First-principles data

1. amorphous Sc2O3, C on Sc's site, mean over sites: DFT-HSE06 (remark: this method failed its lab check; a learned potential made the glass) (+/0) thermodynamic transition level above the valence band edge 4.56 eV, (+/0) thermodynamic transition level below the conduction band edge 0.93 eV, (0/-) thermodynamic transition level above the valence band edge 3.35 eV, (0/-) thermodynamic transition level below the conduction band edge 2.13 eV, (+/-) thermodynamic transition level above the valence band edge 3.95 eV, (+/-) thermodynamic transition level below the conduction band edge 1.53 eV
2. non-crystalline Y₄₀O₆₀, C_Y: DFT-HSE06 (remark: this method missed its lab check; a learned potential made the glass; only 2 of 5 sites gave a value) standard deviation of the site distribution of vertical levels for the 0 to -1 transition, referenced to the valence band top 0.07 eV
3. non-crystalline Sb₁₇Ge₁₅Te₄₇S₂₁: r2SCAN+rVV10 (remark: a learned potential made the glass) harmonic specific heat at 500 K 0.249 J g⁻¹ K⁻¹, harmonic specific heat at 600 K 0.251 J g⁻¹ K⁻¹
4. amorphous Si58Ca42 oxynitride with 18% N: r2SCAN+rVV10 (remark: a learned potential made the glass; this method failed its lab check; its conductivities tend to be low) Allen–Feldman thermal conductivity κAF at room temperature 0.875 W/(m·K), thermal diffusivity at room temperature 0.428 mm²/s
5. non-crystalline SiO₁.₂₁₇N₀.₅₂₂: r2SCAN+rVV10 (remark: a learned potential made the glass; the cells have voids) harmonic specific heat at 100 K 0.223 J g⁻¹ K⁻¹, harmonic specific heat at 150 K 0.375 J g⁻¹ K⁻¹, harmonic specific heat at 200 K 0.507 J g⁻¹ K⁻¹, harmonic specific heat at 250 K 0.621 J g⁻¹ K⁻¹, harmonic specific heat at room temperature 0.717 J g⁻¹ K⁻¹, harmonic specific heat at 400 K 0.865 J g⁻¹ K⁻¹
6. non-crystalline Si₀.₇₉Y₀.₁₅Al₀.₀₆O₁.₁₅₃N₀.₄₉₄: DFT-r2SCAN (remark: a learned potential made the glass) calculated gap with tail states 3.702 eV
7. non-crystalline 66In₂O₃-34Ga₂O₃ (mol%): r2SCAN+rVV10 (remark: a learned potential made the glass) harmonic specific heat at 500 K 0.457 J g⁻¹ K⁻¹, harmonic specific heat at 600 K 0.470 J g⁻¹ K⁻¹
8. non-crystalline 62.2Ta₂O₅-31.9MgO-5.9Al₂O₃ (mol%): r2SCAN+rVV10 (remark: a learned potential made the glass) average Al Born effective charge Z* 3.31 e, average Mg Born effective charge Z* 2.27 e, average O Born effective charge Z* -2.36 e, average Ta Born effective charge Z* 5.95 e
9. amorphous Si60B40 oxynitride with 46% N: r2SCAN+rVV10 (remark: a learned potential made the glass) high-frequency dielectric constant 2.81, static permittivity εs 4.98
10. amorphous Ge21In20P12Se47: DFT-r2SCAN (remark: a learned potential made the glass) ε(0) 19.638
11. amorphous Zr67W28Al5: DFT-r2SCAN (remark: a learned potential made the glass; some cells are partly ordered) harmonic specific heat at 500 K 0.215 J g⁻¹ K⁻¹, harmonic specific heat at 600 K 0.217 J g⁻¹ K⁻¹
12. non-crystalline 70SiO₂-30GeO₂ (mol%): r2SCAN+rVV10 (remark: a learned potential made the glass; the cells have voids) harmonic specific heat at 500 K 0.816 J g⁻¹ K⁻¹, harmonic specific heat at 600 K 0.866 J g⁻¹ K⁻¹
13. non-crystalline As₂₇Te₇₃: r2SCAN+rVV10 (remark: a learned potential made the glass) harmonic specific heat at 100 K 0.178 J g⁻¹ K⁻¹, harmonic specific heat at 150 K 0.199 J g⁻¹ K⁻¹, harmonic specific heat at 200 K 0.207 J g⁻¹ K⁻¹, harmonic specific heat at 250 K 0.212 J g⁻¹ K⁻¹, harmonic specific heat at room temperature 0.214 J g⁻¹ K⁻¹, harmonic specific heat at 400 K 0.216 J g⁻¹ K⁻¹
14. non-crystalline Sb₂₅Ge₇Te₆₈: r2SCAN+rVV10 (remark: a learned potential made the glass; its conductivities tend to be high) Cahill-Pohl minimum thermal conductivity at room temperature 0.23 W/(m·K), κ_min (Cahill-Pohl, high-T limit) 0.24 W/(m·K), longitudinal sound speed cL 2.23 km/s, vT 1.17 km/s
15. non-crystalline Te₃₃.₃₃O₆₆.₆₇, Oᵢ, mean over sites, Fermi level at the valence band's top, against O2 molecules: DFT-HSE06 (remark: this method failed its lab check; a learned potential made the glass; the carrier often lies away from the defect) ΔEf (charge state +1) -0.39 eV
16. non-crystalline 69.5Al₂O₃-22SrO-8.5ZrO₂ (mol%): r2SCAN+rVV10 (remark: a learned potential made the glass) high-frequency dielectric constant 2.93, static permittivity εs 10.7